DFT results

HSE06 run on BaSrCaRuO₆ in F4̄3m, cubic (remark: not the ground state) finished: volume per atom = 14.1 Å3/atom
PBEsol run on vacancy-ordered double perovskite rubidium hexachloroplatinate, -0.5% (001) biaxial strain finished: strain-induced change in total energy = 0.099 meV per atom, half-trace of the in-plane stress tensor (compression negative) = -0.119 GPa
r2SCAN run on RbAlBiH in R3m, rhombohedral finished: bulk elastic modulus = 25 GPa
PBEsol run on Mo₃Ge in P6₃/mmc, hexagonal finished: ΔH_f = -0.01 eV/atom; vs measured: Mo3Ge (Pm-3n): formation enthalpy -21 kJ/mol, or -0.0544 eV/atom
PET-OMat-S+D3(BJ) (machine-learned potential) run on C₁₆H₈N₂ in P1̄, triclinic, 1 GPa (remark: without LO-TO splitting) finished: highest optical phonon frequency at Γ = 3166 cm⁻¹
OFR2 run on Nb2Co3Al in P4/mmm, +1.5% biaxial strain in the (110) plane finished: electronic density of states near the Fermi level (within about 0.2 eV) = 0.870 states/eV per atom
MN15-L run on Mg₂VO₃ in P3̄m1, trigonal (remark: doubtful: a missing or small moment may come from starting with too little spin, or none) finished: electronic density of states near the Fermi level (within about 0.2 eV) = 0.267 states/eV per atom
PBEsol run on InSb (indium antimonide) in P6₃/mmc, hexagonal, in the InAs lattice finished: bulk elastic modulus = 128 GPa; vs measured: unstrained InSb (zincblende, F-43m): bulk modulus 47 GPa